First-principles data

[RPBE//r²SCAN+rVV10] initially bare α-Al2O3(1-102), after replacing 1.6 O per nm² by S, reaction O(surface) + 1/2 S2(g) → S(surface) + 1/2 O2(g), 1.22 nm² slab cell (remark: not checked against measurements): average reaction energy from zero to this coverage = 2.22 eV
[rev-vdW-DF2//r²SCAN+rVV10] initially bare Si(111)-(2×2) adatom–rest-atom surface after adsorption of 5.9 HF per nm², reaction HF(g) → HF(surface, split or whole), 1.53 nm² slab cell (remark: r2SCAN+rVV10 missed its lab check on metals; a rebuilt layer, which a real surface needn't reach): average reaction energy from zero to this coverage = -2.55 eV, mean energy change of the reaction on going from 3.9 nm⁻² to this coverage = -2.41 eV
[r²SCAN+rVV10] Ge(100)-(2×1):Cl (one Cl per dimer atom) with 18.8 O per nm² adsorbed, reaction 1/2 O2(g) → O(surface), 1.28 nm² slab cell (remark: this method missed its lab check on metals; a rebuilt layer, which a real surface needn't reach): average reaction energy from zero to this coverage = -2.56 eV, mean energy change of the reaction on going from 12.5 nm⁻² to this coverage = -2.54 eV
[RPBE//r²SCAN+rVV10] initially bare tetragonal SrTiO3(001), SrO-ended, after replacing 7.4 O per nm² by S, reaction O(surface) + 1/2 S2(g) → S(surface) + 1/2 O2(g), 1.21 nm² slab cell (remark: not checked against measurements; a rebuilt layer, which a real surface needn't reach): average reaction energy from zero to this coverage = 1.46 eV